DFT results

Ir(acac)(CO) adsorbed on Si-terminated IrSi(011) (axes b < a < c), acac: acetylacetonate / r²SCAN+rVV10//rev-vdW-DF2 (remark: the same calculation in rev-vdW-DF2 missed its lab check) / E_f (vs. Ir(s), CH4(g), H2O(g), H2(g)): 5.12 eV
interstitial Cl in amorphous In-Ga oxide (In:Ga = 2:1), at a site where it rests at charge -1 as a chloride ion, with Cl bonded to In at 2.51 Å, In at 2.53 Å, Fermi level at the conduction band minimum, against ½Cl2 / r²SCAN (remark: a learned potential made the glass; not checked against measurements; one site in one model) / formation energy in charge state -1: 0.12 eV
Mo(CH2CHCH2) adsorbed on Mo(111) / r²SCAN+rVV10//rev-vdW-DF2 (remark: the same calculation in rev-vdW-DF2 missed its lab check) / E_form (ref. Mo(s), CH4(g), H2(g)): 1.61 eV
Mo/N-terminated β-Mo2N(001) with adsorbed MoO(OH) / optB88-vdW//rev-vdW-DF2 (remark: the same calculation in rev-vdW-DF2 missed its lab check) / E_form (ref. Mo(s), H2O(g), H2(g)): -2.21 eV
O interstitial in amorphous In-Ga-Zn-O (In:Ga:Zn = 3:1:1), peroxide site, bond lengths at q = 0: O–In 2.19 and 2.25 Å on one end, O–Zn 2.05 Å and O–In 2.23 Å on the other, E_F = E_C, μ_O = ½E(O2) / HISS (remark: a learned potential made the glass; not checked against measurements, and a related check on crystals missed; a single hole may be bound too weakly; one site in one model) / formation energy in charge state -1: 0.14 eV
CCHCHCHCHCO on Rh(111) / r²SCAN+rVV10//rev-vdW-DF2 (remark: the same calculation in rev-vdW-DF2 missed its lab check; the slab's lower magnetic state isn't used) / formation energy (gas-phase references: CH4, H2O, H2): 6.12 eV
interstitial H near the interface of SiO2 on the polar faces of 4H-SiC, 1.5 Å into the amorphous SiO2 from interface 2, the C face, (000-1), of 4H-SiC against SiO2, bonded to 2 O at charge +1, bonded to 1 O at charge -1, Fermi level at the VBM of 4H-SiC, against H2 molecules / HSE06 (remark: one site in one model; includes a wider rearrangement of the stack; the H stays a proton, with its electrons on the stack's own atoms; not converged with the cell's size; its depth differs with its charge; not checked against measurements) / defect formation energy in charge state -1: 2.46 eV
Ru(CH3C(O)CHC(CH2)O)(acac)2 adsorbed on Ru(10-11), acac: acetylacetonate / RPBE//rev-vdW-DF2 (remark: the same calculation in rev-vdW-DF2 missed its lab check; close to its periodic image, so may depend on the cell's size) / E_f (vs. Ru(s), CH4(g), H2O(g), H2(g)): 19.09 eV